Compound & System & Functional & Remark & Surface-normal KE of H$_{2}$O at 17.8 fs [eV] & Surface-normal KE of H$_{2}$O at 37.3 fs [eV] & Surface-normal KE of H$_{2}$O at 61.3 fs [eV] & Surface-normal KE of H$_{2}$O at 91.3 fs [eV] \\
\hline
hydroxylated monoclinic HfO2(-111), with 2.3 terminal OH and 2.3 bridging OH per nm², then modified (added HF: 6.1 per nm²) & recoil ejection of H2O from the surface, kick along the outward normal to the group H2O as a whole, which has no covalent bonds to the surface and whose O is outermost, 1.31 nm² cell at 0 K, one trajectory after a recoil of 0.8847 eV & r²SCAN molecular dynamics & may be off, as the trajectory didn't conserve energy well & 0.72 & 0.49 & 0.32 & 0.22 \\